Calculated properties

Within HSEsol, tetragonal TaCoGe2 [P4/nmm] is found to have a density of states N(E) averaged over approximately EF ± 0.2 eV of 0.302 states/eV per atom.
Within DFT-r2SCAN, cubic Li4Ta3NbO12 [Im-3m] (remark: doubtful) is found to have a reciprocal of the direction-averaged inverse hole effective mass of 1.610 mₑ.
triclinic C6H12N2S4 [P-1] was studied in PBEsol+D3 (remark: doubtful), where its reciprocal of the direction-averaged inverse hole effective mass equals 3.584 mₑ.
monoclinic V9Nb2 [C2/m] (6 GPa) was studied in DFT-r2SCAN, where its longest Nb bond length in the first coordination shell equals 2.654 angstrom and its relative volume change equals -2.995 %.
Sc3N [R-3c] was studied in mBEEF (remark: doubtful: the average over energy may be far from the value at the Fermi level itself, and can even change the other way), where its density of states N(E) averaged over approximately EF ± 0.2 eV equals 1.220 states/eV per atom.
TaV2Si6 [C222] (at 7.5 GPa) was studied in DFT-PBEsol, where its calculated bandgap equals 0.00 eV.
monoclinic C4H21NO6 [P21/m] was studied in r²SCAN+D4, where its calculated bandgap equals 5.02 eV.
orthorhombic BaRu2Ge2 [Fddd] ((010) plane strained biaxially by +1.5%) was studied in DFT-PBEsol, where its density of states N(E) averaged over approximately EF ± 0.2 eV equals 0.297 states/eV per atom, its ΔE vs. the undeformed cell equals 4.824 meV/atom and its avg. in-plane stress (+ = tension) equals 2.438 GPa.
Within DFT (LDA), monoclinic In4SSeTe4 [Cm] is found to have a density of states N(E) averaged over approximately EF ± 0.2 eV of 0.203 states/eV per atom.
Within DFT-PBEsol, MgAg2SiS2Se2 [C2] is found to have a θD^el of 225.1 K.
Within DFT-r2SCAN, tetragonal Mn2IrRh2PtAl2 [P-4m2] (P-4m2 atomic arrangement with 67% mixed pairs) is found to have a total magnetic moment per atom of 1.14 Bohr magnetons per atom.
Within HSEsol, monoclinic HfZrVTe6 [Cm] (magnetic moments reversed on every other (110) plane) is found to have a calculated bandgap of 0.00 eV.
hexagonal Pt2Al3 [P63/mmc] was studied in DFT-PBEsol, where its density of states N(E) averaged over approximately EF ± 0.2 eV equals 0.415 states/eV per atom.
hexagonal UCoAl [P-62m] (+2.25% biaxial (0001) strain at constant perpendicular cell length) was studied in DFT-PBEsol, where its total magnetic moment per atom equals 0.37 Bohr magnetons per atom.
Within DFT-PBEsol, hexagonal Zr6CuGa2 [P-62m] is found to have a ΔEf of -0.35 eV atom⁻¹.
Pd2CuSn [P4/mmm] was studied in DFT-PBEsol, where its second-order elastic constant C13 equals 145.1 GPa, its second-order elastic constant C33 equals 219.6 GPa, its second-order elastic constant C44 equals 65.84 GPa, its Poisson's ratio νH in the Hill approximation equals 0.355, its longitudinal sound velocity vl (polycrystalline) equals 4.670 km s⁻¹ and its vt (polycrystal) equals 2.216 km s⁻¹.